Computed values

NbCo2Pb [Fm-3m, cubic] by MACE-MPA-0 (machine-learned potential) => G_VRH 30.03 GPa, polycrystalline Young's modulus (Hill) 84.97 GPa, elastic stiffness constant C11 183.3 GPa, elastic stiffness constant C12 157.3 GPa, elastic stiffness constant C44 51.97 GPa, Poisson's ratio (Voigt–Reuss–Hill average) 0.415
Hg2Zn4S3Se3 [P3m1, trigonal] by MACE-MPA-0+D3(BJ) (machine-learned potential) => G_VRH 20.73 GPa, polycrystalline Young's modulus (Hill) 56.07 GPa, elastic stiffness constant C11 90.95 GPa, elastic stiffness constant C12 51.51 GPa, elastic stiffness constant C13 41.57 GPa, elastic stiffness constant C33 120.0 GPa
LaY2Zn6Al6 [Fmmm] by PET-OMat-S (machine-learned potential) => G_VRH 44.17 GPa, polycrystalline Young's modulus (Hill) 111.2 GPa, Poisson's ratio (Voigt–Reuss–Hill average) 0.259, longitudinal wave velocity of the polycrystalline aggregate 5.182 km/s, transverse acoustic velocity v_T in polycrystalline form 2.956 km/s, θ_D from elastic constants 366.1 K
Y2C3N6 [C2/m] by PET-OMat-S (machine-learned potential) => G_VRH 45.33 GPa, polycrystalline Young's modulus (Hill) 117.9 GPa, Poisson's ratio (Voigt–Reuss–Hill average) 0.300, longitudinal wave velocity of the polycrystalline aggregate 6.772 km/s, transverse acoustic velocity v_T in polycrystalline form 3.618 km/s, θ_D from elastic constants 511.9 K
VCu3 [Pm-3m, cubic] by LDA (remark: doubtful) => G_VRH 53.00 GPa, polycrystalline Young's modulus (Hill) 144.1 GPa, Poisson's ratio (Voigt–Reuss–Hill average) 0.359, longitudinal wave velocity of the polycrystalline aggregate 5.356 km/s, transverse acoustic velocity v_T in polycrystalline form 2.509 km/s, θ_D from elastic constants 368.2 K
Co5Ni6Al [Immm] by MACE-MPA-0 (machine-learned potential) => G_VRH 99.33 GPa, polycrystalline Young's modulus (Hill) 255.4 GPa, Poisson's ratio (Voigt–Reuss–Hill average) 0.286, longitudinal wave velocity of the polycrystalline aggregate 6.280 km/s, transverse acoustic velocity v_T in polycrystalline form 3.440 km/s, θ_D from elastic constants 511.8 K
Tl2MnF5 [P4/mmm, tetragonal] by PET-OMat-S (machine-learned potential) => G_VRH 8.58 GPa, polycrystalline Young's modulus (Hill) 22.92 GPa, elastic stiffness constant C11 36.99 GPa, elastic stiffness constant C12 6.40 GPa, elastic stiffness constant C13 15.76 GPa, elastic stiffness constant C33 76.11 GPa
Cu2SrCaMg2Si2N6 [C2, monoclinic] by MACE-MPA-0+D3(BJ) (machine-learned potential) => G_VRH 70.19 GPa, polycrystalline Young's modulus (Hill) 176.5 GPa, Poisson's ratio (Voigt–Reuss–Hill average) 0.257, longitudinal wave velocity of the polycrystalline aggregate 7.004 km/s, transverse acoustic velocity v_T in polycrystalline form 4.004 km/s, θ_D from elastic constants 578.3 K